DFT results

| Compound | System | Theory | Remark | Result |
|---|---|---|---|---|
| a-In-Ga-O (cation ratio In:Ga = 1:2) | O atom (bonded to 2 In and 1 Ga; 2.82 Å from the defect) at an O vacancy (charge 0; the missing O was bonded to 1 In and 3 Ga; nearest metals Ga at 1.6 Å, Ga at 1.7 Å, Ga at 2.3 Å, In at 2.7 Å and Ga at 3.2 Å) | HSE06 on r2SCAN geometries | such values missed their lab check; a learned potential made the glass | ¹⁷O quadrupolar coupling constant C_Q 5.28 MHz |
| InGaZnO₄ in the amorphous state | O atom (bonded to 1 In, 1 Ga and 2 Zn; 2.63 Å from the defect) at an O vacancy with one H 3.5 Å away (charge -1; as H on metal; the missing O was bonded to 3 In and 1 Zn; the metals nearest to the vacant site are Zn at 1.5 Å, Zn at 1.7 Å, Zn at 1.8 Å, Zn at 2.4 Å and Zn at 3.2 Å) | HSE06 on r2SCAN geometries | such values missed their lab check; a learned potential made the glass; metals trap two of the electrons, and in HSE06 such forms are almost never as stable as charge +1; includes a lasting rearrangement of the glass | ¹⁷O quadrupolar coupling constant C_Q -3.90 MHz |
| a-In-Zn-O (cation ratio In:Zn = 2:1) | O atom (bonded to 3 In and 1 Zn at 2.10 to 2.20 Å), no defects, quench #6 | HSE06 on r2SCAN geometries | such values missed their lab check; a learned potential made the glass | ¹⁷O quadrupolar coupling constant C_Q -2.29 MHz |
| amorphous mixed oxide of indium, gallium and zinc in the atomic proportions 2:1:3 | O atom (bonded to 2 In, 1 Ga and 1 Zn; 3.42 Å from the defect) at an O vacancy (charge +2; the missing O was bonded to 3 In and 1 Zn; nearest metals Zn at 2.1 Å, In at 2.2 Å, In at 2.4 Å, In at 2.6 Å and In at 3.5 Å) | HSE06 on r2SCAN geometries | such values missed their lab check; a learned potential made the glass; includes a lasting rearrangement of the glass | ¹⁷O quadrupolar coupling constant C_Q -2.54 MHz |
| amorphous In-Ga-Zn oxide (In:Ga:Zn = 1:4:1) | O atom (bonded to 2 Ga and 1 Zn; 3.00 Å from the defect) (the higher in coupling of 2 such) at an O vacancy holding one H (charge +1; as H on metal; the missing O was bonded to 1 In, 2 Ga and 1 Zn; nearest metals Ga at 1.8 Å, In at 2.3 Å, Ga at 2.8 Å, Zn at 2.9 Å and Zn at 3.2 Å) | r2SCAN | such values missed their lab check; a learned potential made the glass | ¹⁷O quadrupolar coupling constant C_Q 5.78 MHz; asymmetry parameter η of the electric field gradient tensor 0.58 |
| a-In-Ga-O (cation ratio In:Ga = 2:1) | O atom (bonded to 2 In and 1 Ga; 3.06 Å from the defect) at an O vacancy holding one H (charge +1; as H on metal; the missing O was bonded to 4 In; nearest metals In at 2.2 Å, In at 2.2 Å, In at 2.5 Å, In at 2.6 Å and Ga at 3.6 Å) | r2SCAN | such values missed their lab check; a learned potential made the glass; the sign means little, as η is near 1 | ¹⁷O quadrupolar coupling constant C_Q 3.97 MHz; asymmetry parameter η of the electric field gradient tensor 0.98 |
| amorphous mixed oxide of indium, gallium and zinc in the atomic proportions 1:2:1 | O atom (bonded to 1 In and 2 Ga; to 3 Ga without the defect; 1.67 Å from the defect) at interstitial H (charge -1; as a hydroxyl; nearest metals In at 2.6 Å, In at 2.6 Å, Ga at 2.7 Å, Ga at 2.8 Å and Ga at 3.0 Å) | HSE06 on r2SCAN geometries | such values missed their lab check; a learned potential made the glass; metals trap two of the electrons, and in HSE06 such forms are almost never as stable as charge +1; includes a lasting rearrangement of the glass | ¹⁷O quadrupolar coupling constant C_Q -2.88 MHz |
| a-In-Zn-O (cation ratio In:Zn = 5:1) | O atom (bonded to 2 In and 2 Zn; 3.72 Å from the defect) at an O vacancy holding one H (charge -1; as H on metal; the missing O was bonded to 3 In; nearest metals In at 1.9 Å, In at 2.0 Å, In at 3.4 Å, In at 3.5 Å and Zn at 3.5 Å) | r2SCAN | such values missed their lab check; a learned potential made the glass; it may ionize in a larger cell; metals trap two of the electrons, and in HSE06 such forms are almost never as stable as charge +1 | ¹⁷O quadrupolar coupling constant C_Q 3.63 MHz; asymmetry parameter η of the electric field gradient tensor 0.40 |
| a-Ga-Zn-O (cation ratio Ga:Zn = 2:1) | O atom (bonded to 2 Ga; 3.01 Å from the defect) at interstitial H (charge -1; as H on metal; nearest metals Ga at 1.6 Å, Ga at 2.7 Å, Zn at 3.0 Å, Zn at 3.0 Å and Ga at 3.1 Å) | HSE06 on r2SCAN geometries | such values missed their lab check; a learned potential made the glass; usually not the lowest form at this charge | ¹⁷O quadrupolar coupling constant C_Q 5.42 MHz |
| amorphous In-Ga-Zn oxide (In:Ga:Zn = 5:1:6) | O atom (neighbours Ga at 1.92 Å (which has 5 O), Zn at 2.02 Å (4 O), In at 2.20 Å (4 O), In at 2.21 Å (6 O); 3.21 Å from the defect) at an O vacancy holding one H (charge -1; as H on metal; the missing O was bonded to 2 In and 2 Zn; nearest metals Zn at 1.8 Å, In at 1.9 Å, In at 1.9 Å, Zn at 2.5 Å and Zn at 3.1 Å) | LAK on r2SCAN geometries | such values missed their lab check; a learned potential made the glass; the structure isn't a minimum in HSE06; metals trap two of the electrons, and in HSE06 such forms are almost never as stable as charge +1 | ¹⁷O quadrupolar coupling constant C_Q -1.75 MHz; asymmetry parameter η of the electric field gradient tensor 0.14 |
| amorphous mixed oxide of indium, gallium and zinc in the atomic proportions 2:1:1 | O atom (bonded to 2 In and 1 Ga; to 3 In and 1 Ga without the defect; 2.50 Å from the defect) at an O vacancy holding one H (charge -1; as H on metal; the missing O was bonded to 3 In and 1 Zn; nearest metals Zn at 1.7 Å, In at 1.9 Å, In at 2.0 Å, In at 2.4 Å and Ga at 3.7 Å) | r2SCAN | such values missed their lab check; a learned potential made the glass; it may ionize in a larger cell; metals trap two of the electrons, and in HSE06 such forms are almost never as stable as charge +1 | ¹⁷O quadrupolar coupling constant C_Q 4.81 MHz; asymmetry parameter η of the electric field gradient tensor 0.46 |
| In₂O₃ in the amorphous state | O atom (bonded to 3 In at 2.04 to 2.11 Å) (the lower in coupling of 2 such), no defects, quench #5 | HSE06 on r2SCAN geometries | such values missed their lab check; a learned potential made the glass | ¹⁷O quadrupolar coupling constant C_Q 5.28 MHz |
| amorphous mixed oxide of indium, gallium and zinc in the atomic proportions 5:1:3 | O atom (bonded to 3 In and 1 Ga; 3.17 Å from the defect) at an O vacancy holding two H (charge +2; as one H on metal and a hydroxyl; the missing O was bonded to 2 In and 2 Zn; nearest metals In at 1.9 Å, Zn at 2.1 Å, Zn at 2.2 Å, In at 2.6 Å and Zn at 3.7 Å) | LAK on r2SCAN geometries | such values missed their lab check; a learned potential made the glass | ¹⁷O quadrupolar coupling constant C_Q -1.29 MHz |
| amorphous In-Ga-Zn oxide (In:Ga:Zn = 3:1:1) | O atom (bonded to 3 In and 1 Zn at 2.16 to 2.22 Å), defect-free, quenched sample 5 | r2SCAN | such values missed their lab check; a learned potential made the glass | ¹⁷O quadrupolar coupling constant C_Q -2.98 MHz; asymmetry parameter η of the electric field gradient tensor 0.33 |
| amorphous In-Zn oxide (In:Zn = 1:3) | O atom (bonded to 3 In and 1 Zn; 3.12 Å from the defect) at an O vacancy (charge +2; the missing O was bonded to 1 In and 3 Zn; nearest metals Zn at 2.1 Å, Zn at 2.1 Å, In at 2.5 Å, Zn at 2.8 Å and In at 3.3 Å) | LAK on r2SCAN geometries | such values missed their lab check; a learned potential made the glass | ¹⁷O quadrupolar coupling constant C_Q 2.25 MHz |
| amorphous In-Ga-Zn oxide (In:Ga:Zn = 2:1:2) | O atom (bonded to 2 In and 2 Zn at 2.02 to 2.56 Å), defect-free, quenched sample 6 | HSE06 on r2SCAN geometries | such values missed their lab check; a learned potential made the glass | ¹⁷O quadrupolar coupling constant C_Q 4.24 MHz |
| amorphous In-Ga oxide (In:Ga = 3:1) | O atom (bonded to 2 In and 1 Ga; 3.85 Å from the defect) at two interstitial H from a split H2 (charge 0; as one H on metal and a hydroxyl; the metals nearest to either H are In at 1.9 Å, In at 2.4 Å, Ga at 2.4 Å, In at 2.5 Å and In at 2.9 Å) | r2SCAN | such values missed their lab check; a learned potential made the glass | ¹⁷O quadrupolar coupling constant C_Q 3.70 MHz; asymmetry parameter η of the electric field gradient tensor 0.63 |
| amorphous In-Ga-Zn oxide (In:Ga:Zn = 10:1:1) | O atom (bonded to 4 In; to 3 In without the defect; 3.32 Å from the defect) at an O vacancy holding one H (charge +1; as H on metal; the missing O was bonded to 2 In and 1 Ga; nearest metals Ga at 2.0 Å, In at 2.3 Å, In at 2.7 Å, Zn at 3.7 Å and Ga at 3.8 Å) | HSE06 on r2SCAN geometries | such values missed their lab check; a learned potential made the glass | ¹⁷O quadrupolar coupling constant C_Q 5.81 MHz |
| a-In-Zn-O (cation ratio In:Zn = 1:5) | O atom (bonded to 5 Zn; to 4 Zn without the defect; 3.49 Å from the defect) at an O vacancy (charge +2; the missing O was bonded to 4 Zn; nearest metals Zn at 2.0 Å, Zn at 2.1 Å, Zn at 2.3 Å, Zn at 2.5 Å and Zn at 3.3 Å) | LAK on r2SCAN geometries | such values missed their lab check; a learned potential made the glass; includes a lasting rearrangement of the glass | ¹⁷O quadrupolar coupling constant C_Q -2.81 MHz |
| amorphous Ga-Zn oxide (Ga:Zn = 1:1) | O atom (bonded to 4 Zn; 2.67 Å from the defect) at interstitial H (charge -1; as H on metal; nearest metals Ga at 1.5 Å, Zn at 2.1 Å, Ga at 2.7 Å, Zn at 2.9 Å and Ga at 3.1 Å) | HSE06 on r2SCAN geometries | such values missed their lab check; a learned potential made the glass; usually not the lowest form at this charge; includes a lasting rearrangement of the glass | ¹⁷O quadrupolar coupling constant C_Q 3.41 MHz |
| a-In-Ga-O (cation ratio In:Ga = 1:5) | O atom (bonded to 1 In and 2 Ga; 3.63 Å from the defect) at an O vacancy holding one H (charge -1; as H on metal; the missing O was bonded to 1 In and 2 Ga; nearest metals Ga at 1.3 Å, Ga at 1.8 Å, In at 2.4 Å, Ga at 3.1 Å and Ga at 3.6 Å) | LAK on r2SCAN geometries | such values missed their lab check; a learned potential made the glass; the structure isn't a minimum in HSE06; it may ionize in a larger cell; metals trap two of the electrons, and in HSE06 such forms are almost never as stable as charge +1 | ¹⁷O quadrupolar coupling constant C_Q 4.41 MHz |
| amorphous Ga2O3 | O atom (bonded to 3 Ga; 2.98 Å from the defect) at an O vacancy (charge +2; the missing O was bonded to 3 Ga; nearest metals Ga at 1.6 Å, Ga at 2.5 Å, Ga at 2.7 Å, Ga at 3.2 Å and Ga at 3.3 Å) | r2SCAN | such values missed their lab check; a learned potential made the glass | ¹⁷O quadrupolar coupling constant C_Q 4.87 MHz; asymmetry parameter η of the electric field gradient tensor 0.07 |
| a-In-Zn-O (cation ratio In:Zn = 1:2) | O atom (bonded to 3 In at 2.10 to 2.13 Å), no defects, quench #3 | r2SCAN | such values missed their lab check; a learned potential made the glass | ¹⁷O quadrupolar coupling constant C_Q -5.66 MHz; asymmetry parameter η of the electric field gradient tensor 0.81 |
| a-Ga-Zn-O (cation ratio Ga:Zn = 5:1) | O atom (bonded to 3 Ga; 3.87 Å from the defect) at interstitial H (charge +1; as a hydroxyl; nearest metals Ga at 2.3 Å, Ga at 2.4 Å, Ga at 2.6 Å, Zn at 2.6 Å and Ga at 3.1 Å) | HSE06 on r2SCAN geometries | such values missed their lab check; a learned potential made the glass | ¹⁷O quadrupolar coupling constant C_Q 5.51 MHz |
| a-Ga-Zn-O (cation ratio Ga:Zn = 1:2) | O atom (bonded to 2 Ga and 2 Zn; 3.73 Å from the defect) at an O vacancy (charge +2; the missing O was bonded to 4 Zn; nearest metals Zn at 2.2 Å, Zn at 2.6 Å, Zn at 2.8 Å, Ga at 3.1 Å and Zn at 3.3 Å) | LAK on r2SCAN geometries | such values missed their lab check; a learned potential made the glass; includes a lasting rearrangement of the glass | ¹⁷O quadrupolar coupling constant C_Q 1.97 MHz |
| a-Ga-Zn-O (cation ratio Ga:Zn = 1:5) | O atom (bonded to 1 Ga and 3 Zn; 2.72 Å from the defect) at interstitial H (charge -1; as H on metal; nearest metals Zn at 1.7 Å, Zn at 2.0 Å, Zn at 2.4 Å, Zn at 2.5 Å and Zn at 2.9 Å) | r2SCAN | such values missed their lab check; a learned potential made the glass; usually not the lowest form at this charge | ¹⁷O quadrupolar coupling constant C_Q -1.60 MHz; asymmetry parameter η of the electric field gradient tensor 0.76 |
| amorphous mixed oxide of indium, gallium and zinc in the atomic proportions 3:2:1 | O atom (bonded to 3 In and 1 Zn; 3.31 Å from the defect) at interstitial H (charge -1; as H on metal; nearest metals In at 1.9 Å, In at 2.2 Å, In at 2.7 Å, In at 2.8 Å and Ga at 2.9 Å) | LAK on r2SCAN geometries | such values missed their lab check; a learned potential made the glass; usually not the lowest form at this charge | ¹⁷O quadrupolar coupling constant C_Q -1.82 MHz |
| amorphous In-Ga oxide (In:Ga = 1:1) | O atom (bonded to 2 In and 1 Ga; 3.30 Å from the defect) at interstitial H (charge +1; as a hydroxyl; nearest metals Ga at 2.5 Å, In at 2.7 Å, In at 2.7 Å, Ga at 2.8 Å and In at 3.1 Å) | r2SCAN | such values missed their lab check; a learned potential made the glass | ¹⁷O quadrupolar coupling constant C_Q 5.32 MHz; asymmetry parameter η of the electric field gradient tensor 0.30 |